Computed values

In₃BiSb₄O₁₂ (P1, No. 1) by SevenNet-l3i5 (machine-learned potential) -> formation energy per atom -1.34 eV per atom
BaHfV₂O₈ (P3̄m1, No. 164) by r²SCAN+rVV10 -> V/N 16.4 A^3/atom
K2PbF6 (P-3m1) by HISS -> theoretical band gap E_g 6.88 eV
ScAl₃AsS₃ (Immm, No. 71) by PET-OMAD-S (machine-learned potential) -> formation energy per atom -0.82 eV per atom
wurtzite BeTe (P63mc), -0.75% biaxial strain in the (11-20) plane by vdW-DF3-opt1 -> ΔE vs. the undeformed cell 1.248 meV per atom, mean in-plane stress σ_∥ (positive = tensile) -1.052 GPa
BaSrHgSb₂ (Cmc2₁, No. 36) by r²SCAN -> theoretical band gap E_g 0.37 eV
Na₄RaP₂ (R3̄m, No. 166), -1% [11̄00] uniaxial strain by N12-SX -> theoretical E_g^dir 1.420 eV, ΔE vs. the undeformed cell 0.660 meV per atom, σ (uniaxial, tension positive) -0.634 GPa
CuPt₃Cd₈ (Pm3̄m, No. 221) by HSE -> electronic DOS in a window of about ±0.4 eV centered on the Fermi energy 0.332 states/eV per atom, ω_max(Γ) of the simulation cell 151.7 cm⁻¹, alloy formation enthalpy from the Fm3̄m parent compounds PtCd₂ and CuCd₂ 4.937 meV per atom
pyrite-type SiN₂, +0.5% [110] uniaxial strain by GFN1-xTB (tight binding) -> V/N 7.7 A^3/atom
B₄P₂AsSb (Amm2, No. 38) by PET-OMAD-S+D3(BJ) (machine-learned potential) -> lowest zone-center optical phonon frequency (negative if imaginary) 105.7 cm⁻¹
NaAgLiRhH₆ (F4̄3m, No. 216) by GGA-PBEsol -> bulk modulus K 61 GPa
BeZnPbTe₃ (Cc, No. 9) by HSE -> density 6.074 g/cm3, avg. NN distance r_NN 2.579 Å, a-axis length 7.630 Å, b-axis lattice constant 14.24 Å, c-axis lattice parameter 7.060 Å, β angle of the conventional unit cell 108.7 °
Ti₆O (P3̄1m, No. 162), (112̄0)-plane biaxial strain: -2% by GFN1-xTB (tight binding) -> lowest zone-center optical phonon frequency (negative if imaginary) 161.0 cm⁻¹
Ge3SeTe2 (P3m1), -1.2% biaxial strain in the (0001) plane by GGA-PBEsol -> lowest zone-center optical phonon frequency (negative if imaginary) 63.46 cm⁻¹
HfZrNbTe₆ (P3m1, No. 156), (0001)-plane biaxial strain: +1.6% by r²SCAN+rVV10 -> a-axis length 3.944 Å, c-axis lattice parameter 20.11 Å, density 6.915 g/cm3, avg. NN distance r_NN 2.874 Å, shortest bond length from Zr to its first coordination sphere 2.897 Å, maximum first-shell bond length around zirconium 2.898 Å
TaTi₄Al₅ (P4/mmm, No. 123) by GGA-PBEsol -> lowest zone-center optical phonon frequency (negative if imaginary) 68.33 cm⁻¹, ab-plane electron-phonon resistivity at 300 K 18.02 micro-ohm cm, phonon contribution to the c-axis resistivity at 300 K 35.47 micro-ohm cm, EPC constant λ 0.437, electron mean free path at 300 K 5.447 nm
RaSnF6 (R-3), at 12 GPa by r²SCAN+D3(BJ) -> V/N 12.9 A^3/atom
MnNiO₂ (Cmmm, No. 65), pressurized to 12 GPa by MN15-L (remark: doubtful) -> total magnetic moment per atom 1.63 μB/atom
Ba₂SeF₂ (I4/mmm, No. 139) by HLE17 -> electron effective mass m* 1.07 mₑ
HfSnS₃Te (P3m1, No. 156) by rVV10 -> C33 35.56 GPa, C44 4.32 GPa, ν (Hill average) 0.325
In2Al5As4Bi3 (R3m) by HISS -> theoretical band gap E_g 0.00 eV
Cs₂CdCl₃I (I4mm, No. 107) by GGA-PBEsol -> bulk modulus K 15 GPa
Pb₃SnO₆ (R3̄, No. 148), pressurized to 3 GPa by LDA -> V/N 13.5 A^3/atom
CsMgAgS₂ (Cmme, No. 67), (010)-plane biaxial strain: -3% by GGA-PBEsol (remark: without LO-TO splitting) -> highest-frequency Γ mode without LO–TO splitting 399 cm⁻¹